DFT results

Compound  System  Theory  Atoms-in-molecules (AIM) charge on C in the ground state [e]  C Bader charge (core-hole state, incl. hole charge) [e]  Bader electron gain ΔN of the adsorbate in response to core ionization (overestimates the transferred charge)  Range of initial-state C 1s core-level shifts among like atoms (max − min) [eV]
bare Mo(110)  C atom (bonded to H and 2 C, and to Mo of the surface; C-C 1.45 Å, C-surface Mo 2.20 Å; one of 3 alike) of intact adsorbed aniline, coverage 0.89 per nm²  r²SCAN on r²SCAN+rVV10 geometries  -0.12  -1.24  0.85  0.25